{"formula": "SiOCH model surface of methylated a-SiO2 (2.8 Si-CH3/nm², 1.4 OH/nm²)", "case": "Mo(CO)6 adsorbed, 1.45 nm² of surface per supercell", "xc": "transition-state theory on ωB97M-V//r2SCAN+rVV10", "remark": "not checked against measurements; one patch of a glass that a learned potential made; the slab may have a lower form", "Arrhenius parameter E_a of molecular desorption at 250 °C [eV]": 0.52, "lg(k_des/s⁻¹), molecular desorption, T = 150 °C": 10.6, "lg(k_des/s⁻¹), molecular desorption, T = 250 °C": 11.9, "lg(k_des/s⁻¹), molecular desorption, T = 350 °C": 12.7}